Computed values

| Compound | Symmetry | Method | Bulk modulus [GPa] |
|---|---|---|---|
| tetragonal Cu6BeSe2 | P-4m2 | DFT (PBEsol) | 109 |